Within r2SCAN+rVV10, the reaction Mo(CO)6 → Mo(CO)5* + CO* at a full inhibitor layer of methanethiol (bound by MeSH → CH3S* + ½ H2; 6.2 per nm²), less one molecule per cell, on bare TiN(100) (1.78 nm² cell) is found to have a q_Bader of the reacting Ti atom at the transition state of 1.89 e, a q_Bader of the reacting Mo atom at the transition state of 1.41 e and a q_Bader of the reacting C atom at the transition state of 0.82 e.